Simulation summary

At the r2SCAN level, C on O's site next to Sc on Hf's site in monoclinic HfO2 in P21/c (in its lowest form at each charge) (remark: not checked against measurements) shows a relaxation volume for q = +3, EF at the VBM of 3.3 Å3, a relaxation volume for q = +3, EF at the CBM of 5.9 Å3, a sensitivity of the defect formation energy to biaxial tensile strain in the (001) plane, charge state +3, electron chemical potential at the VBM of -78 meV/% and a strain coefficient of the formation energy for uniaxial stress along [100], tension positive, charge state q = +3, EF = VBM of 29 meV/%.
According to DD-r2SCAN, a vacancy of Si next to interstitial Li in diamond cubic Si in Fd-3m (in its lowest form at each charge) (remark: the spin is unsure) has a relaxation volume for q = +1, EF at the VBM of 6.3 Å3, a relaxation volume for q = +1, EF at the CBM of 3.6 Å3, a sensitivity of the defect formation energy to biaxial tensile strain in the (001) plane, charge state +1, electron chemical potential at the VBM of -50 meV/%, a lowest slope of formation energy vs. tensile strain among defect orientations, uniaxial stress along [110], charge +1, Fermi level at the valence band maximum of -59 meV/% and an upper limit over orientations of the formation energy vs. tensile strain slope, uniaxial stress along [110], charge +1, Fermi energy at the valence band edge of 12 meV/%.